Computed values

With PBE, we obtain for RuCoSi (space group P-62m, no. 189) a near-Fermi-level density of states (DOS, window half-width ≈ 0.4 eV) of 1.054 states/eV per atom, a degree of spin polarisation around E_F of -44.47 % and a largest single-site spin moment (m_max) of 1.335 μ_B.
With GFN1-xTB (tight binding), we obtain for a neutral Si-site vacancy (V_Si) (site 2 of 3) in Si5C (space group I-4m2, no. 119) (54-atom simulation cell) a near-Fermi-level density of states (DOS, window half-width ≈ 0.4 eV) of 0.149 states/eV per atom.
Calculations on Zr2Ti2CN3 (space group R-3m, no. 166) with PBEsol yield a near-Fermi-level density of states (DOS, window half-width ≈ 0.4 eV) of 0.324 states/eV per atom.
Calculations on Y3Pd4 (space group R-3, no. 148) with PBE yield a near-Fermi-level density of states (DOS, window half-width ≈ 0.4 eV) of 0.523 states/eV per atom.
Calculations on a neutral P-site vacancy (V_P) in Zr6P2O (space group C2/m, no. 12) (27-atom simulation cell) with LDA yield a near-Fermi-level density of states (DOS, window half-width ≈ 0.4 eV) of 0.743 states/eV per atom.
Calculations on Ag substituting for Rh (Ag_Rh) in Ti2Rh (space group I4/mcm, no. 140) (doped with 25% silver) with AM05 yield a near-Fermi-level density of states (DOS, window half-width ≈ 0.4 eV) of 1.573 states/eV per atom.
With PBEsol, we obtain for a neutral Hf-site vacancy (V_Hf) in ordered Hf0.5Zr0.5N (space group P-6m2, no. 187) (36-atom simulation cell) a near-Fermi-level density of states (DOS, window half-width ≈ 0.4 eV) of 0.269 states/eV per atom.
Calculations on C substituting for N (C_N) in Ga2NP (space group P3m1, no. 156) (site fraction 1/9) with PBE yield a near-Fermi-level density of states (DOS, window half-width ≈ 0.4 eV) of 0.102 states/eV per atom.
Calculations on Cl substituting for S (Cl_S) (next to 3 Mo) in TiMoS2Se2 (space group P3m1, no. 156) (site fraction 1/8) with rVV10 (remark: doubtful) yield a near-Fermi-level density of states (DOS, window half-width ≈ 0.4 eV) of 0.285 states/eV per atom.
With PBE, we obtain for WC-type NbN (biaxially strained by -0.5% in the (0001) plane) a near-Fermi-level density of states (DOS, window half-width ≈ 0.4 eV) of 0.123 states/eV per atom.
Calculations on a neutral Se vacancy (site 2 of 4) in a sheet of TaMo3Se8 (36-atom cell) with r²SCAN yield a near-Fermi-level density of states (DOS, window half-width ≈ 0.4 eV) of 0.419 states/eV per atom.
With PBE, we obtain for Nb substituting for Mo (Nb_Mo) in ordered Mo0.25W0.75 (space group I4/mmm, no. 139) (biaxial ε_∥ = +1% on (001), 25% Nb) a near-Fermi-level density of states (DOS, window half-width ≈ 0.4 eV) of 0.469 states/eV per atom.